ScZnInO4(11-20) slab (space group R3m), 8.6 Å thick film; MACE-MPA-0 (machine-learned potential); specific surface energy: 1.0 J/m²
ZrTiO4 (space group P2/c), (001) surface, 12.7 Å film; PW91 (remark: doubtful: it includes the strain energy of another functional's geometry); specific surface energy: 1.0 J/m²